First-principles data

| formula | symmetry | case | theory | remark | result |
|---|---|---|---|---|---|
| NH2NH adsorbed on Ru(0001) precovered with 1.3 (Cp) per nm² | - | 1.59 nm² cell | RPBE//rev-vdW-DF2 | the same calculation in rev-vdW-DF2 missed its lab check on clean surfaces | formation energy referenced to gas-phase NH3 and H2 1.35 eV |
| amorphous TiO2 with 4.1×10¹⁴ OH/cm² | - | Mo(CO)6 adsorbed, surface cell area 1.46 nm² | rev-vdW-DF2//r²SCAN+rVV10 | not checked against measurements; one patch of a glass that a learned potential made | adsorption energy for molecular (undissociated) adsorption, negative if favourable -0.53 eV |
| alpha-Al2O3 | R-3c | C on Al's site next to Mg on Al's site, charge 0 | r2SCAN | such values missed their lab check | initial-state O 1s BE shift vs. pristine bulk (one atom, 3.9 Å from defect center) -1.14 eV |
| polar orthorhombic HfO2 (space group 29) with cation-site Y at 6.25% and compensating O vacancies on 1.56% of the O sublattice | - | single-domain (001) epitaxial film at 0% in-plane biaxial strain, single Hf30Y2O63 SQS, 1 ∥ long axis, 3 ∥ polarization defined relative to the fluorite phase | r²SCAN+rVV10 | not checked against measurements | effective piezoelectric coefficient d33,f of a clamped film along the film normal -3.42 pm/V |